Simulation summary

r²SCAN run on alpha-DyKO₈W₂ finished: hole effective mass mh* at 17° from [001] = 3.3 m₀, hole effective mass at 17° from the a* axis = 4.7 m₀, hole effective mass along the b axis = 30 m₀
r²SCAN run on As₂Zn (space group I4₁22, #98) finished: m* of holes parallel to the (001) plane = 0.41 m₀, hole effective mass along the c axis = 0.18 m₀; vs lab value: As2Zn (monoclinic, P21/c): hole mass 2.45 m_e
r²SCAN+rVV10 run on C₁₄H₁₁ClN₂OS (space group P1̄, #2) finished: hole effective mass along a direction 2° from [110] = 2.1 m₀, m* of holes at 12° from the normal to (001) = 26 m₀
r²SCAN run on Li2AcAlO4 (space group I-42m) finished: m* of holes parallel to the (001) plane = 1.0 m₀, hole effective mass along the c axis = 1.7 m₀
r²SCAN run on CaLaGa3O7 (space group Cmm2) finished: hole effective mass along the b axis = 1.1 m₀, a-axis hole effective mass = 4.8 m₀, hole effective mass along the c axis = 5.8 m₀
r²SCAN+rVV10 run on Na2Zn2(C2O4)3·2H2O (space group P21/c) finished: hole effective mass at 10° from the a* axis = 7.8 m₀, hole effective mass mh* at 10° from [001] = 32 m₀, hole effective mass along the b axis = 36 m₀
r²SCAN run on BCaGdO₄ (space group Pnma, #62) finished: hole effective mass along the c axis = 2.2 m₀, a-axis hole effective mass = 3.7 m₀, hole effective mass along the b axis = 12 m₀
r²SCAN run on AsHHgO₅Zn (space group Pnma, #62) finished: hole effective mass along the c axis = 2.4 m₀, a-axis hole effective mass = 3.4 m₀, hole effective mass along the b axis = 4.5 m₀
r²SCAN+U run on Ba₃Nb₂NiO₉ (space group P3̄m1, #164) finished: m* of holes parallel to the (001) plane = 1.2 m₀, hole effective mass along the c axis = 1.3 m₀
r²SCAN+rVV10 run on ClGaHgS (space group P3m1, #156) finished: m* of holes parallel to the (001) plane = 0.48 m₀, hole effective mass along the c axis = 1.6 m₀
r²SCAN+U run on BaO₃U (space group Imma, #74) finished: hole effective mass along the b axis = 2.9 m₀, hole effective mass along the c axis = 11 m₀, a-axis hole effective mass = 12 m₀
r²SCAN run on perovskite SrTaO2N (space group I4/mcm) finished: m* of holes parallel to the (001) plane = 2.4 m₀, hole effective mass along the c axis = 0.15 m₀
r²SCAN+U run on InMoO₆Sr₂ (space group I4/mmm, #139) finished: m* of holes parallel to the (001) plane = 4.8 m₀, hole effective mass along the c axis = 11 m₀
r²SCAN+rVV10 run on S₄SbU (space group P2/m, #10) finished: m* of holes at 5° from the normal to (001) = 0.47 m₀, hole effective mass along the b axis = 3.0 m₀, mh* (5° from a) = 4.0 m₀
r²SCAN run on AgBe₂F₈Rb₃ (space group P3̄m1, #164) finished: m* of holes parallel to the (001) plane = 41 m₀
r²SCAN+rVV10 run on C₁₈H₁₂Cl₂N₂O₄ (space group P1̄, #2) finished: mh* (2° from a) = 9.5 m₀, hole effective mass along a direction 2° from [011̄] = 49 m₀